Computed values

Calculations on TiZrCN (P4/mmm) with PET-OMAD-S (machine-learned potential) (remark: without LO-TO splitting) yield a top zone-centre optical mode of 656 cm-1. With PET-OMAD-S (machine-learned potential), we obtain for Ga₅P₂AsSb₂ (Imm2) a cell volume per atom of 23.7 Å³ per atom. Calculations on MnAs (Pnma) with PBEsol yield a mean density of states in a window of roughly ±0.4 eV centred on E_F of 0.646 states/eV per atom, a spin polarisation of the electronic states near the Fermi level of -41.95 % and a largest local magnetic moment (spin contribution) of 1.705 Bohr magnetons. Experiment gives MnAs (NiAs type, P63/mmc) an ordered moment of 3.4 μB (for Mn). Calculations on CaOF (C2/m) with r²SCAN yield an E_form of -3.20 eV per atom. With LDA, we obtain for TiTaFeCo (F4̄3m) (-3% (001) biaxial strain, out-of-plane dimension fixed) a mean density of states in a window of roughly ±0.2 eV centred on E_F of 1.244 states/eV per atom, an average band velocity magnitude at E_F of 2.937 10⁵ m/s, a spin polarisation of the electronic states near the Fermi level of -0.35 % and a largest local magnetic moment (spin contribution) of 0.277 Bohr magnetons. With HSE06, we obtain for ordered Zn₀.₂Hg₀.₈S (P3m1) a calculated direct band gap of 0.667 eV. With MEAM (force field), we obtain for MnFe₈Ni₃ (Pmmm) (pressurized to 2.5 GPa) a cell volume per atom of 11.5 Å³ per atom. Calculations on LuAlH₄F₂ (I4/mmm) with r²SCAN (remark: doubtful) yield a direction-averaged hole mass m_h (harmonic mean) of 0.699 m0.